Computed values

NiGa2S4 [C2/m], +1.5% [010] uniaxial strain
functional: rev-vdW-DF2
largest spin moment on one atom: 1.081 μB
energy relative to the unstrained cell: 1.273 meV/atom
uniaxial stress, positive in tension: 1.484 GPa